Computed values

Q: What does GGA-PBEsol give for trigonal Cd5ZnS5Te (P3m1) (remark: without LO-TO splitting)?
A: The highest-frequency Γ mode without LO–TO splitting is 314 1/cm.

Task: estimate the MACE-MPA-0 (machine-learned potential) result for tetragonal ZrAu4 (I4/m) (biaxial ε∥ = -1%, (001) plane).
Answer: energy relative to the unstrained structure 1.249 meV per atom and mean in-plane stress (negative in compression) -1.109 GPa

Q: What does r²SCAN give for hexagonal Co3Pd (P63/mmc) ((0001)-layered antiferromagnetic order)?
A: The average volume per atom is 12.0 Å³ per atom.

Task: estimate the TPSSh result for rhombohedral CaMnCl6 (R-3).
Answer: highest spin magnetic moment among all atomic sites 3.036 μ_B

Task: estimate the r²SCAN result for tetragonal CSi4 (I41/amd).
Answer: average volume per atom 15.8 Å³ per atom

Q: What does SOGGA give for monoclinic TaAg5 (C2/m)?
A: The average volume per atom is 16.5 Å³ per atom.

Q: What does MACE-MPA-0 (machine-learned potential) give for tetragonal BiScOS2 (P4/nmm)?
A: The elastic stiffness c44 is 13.60 GPa, the ν (Hill average) is 0.335, the polycrystalline P-wave velocity is 4.342 km/s, the aggregate shear-wave velocity VS is 2.161 km/s and the Debye temperature derived from elastic moduli is 267.2 K.

Task: estimate the PET-MAD-S 1.6 (machine-learned potential) result for Ta3In2Te6 (R32) (remark: without LO-TO splitting).
Answer: highest-frequency Γ mode without LO–TO splitting 208 1/cm